We ran r²SCAN on Niᵢ⁰ in tetragonal BaNi₄Au₈ (space group No. 139) (simulation box of 26 atoms) and found that its largest displacement of a host atom is 1.026 Å.
When Si substituting for As (5-fold site) in La2Pd4As3Te (space group C222) (1 in 9) is calculated with HSE06, the substitution energy E_sub is 0.0 eV.
We ran PBEsol on Mo substituting for Ti in NiTi (space group Pnma) (1 in 16) and found that its DOS within ~0.4 eV of EF is 0.985 states/eV per atom.
When orthorhombic In₃GaAs₂Sb₂ (space group No. 42) is calculated with PBEsol, the atomic volume is 30 Å³/atom.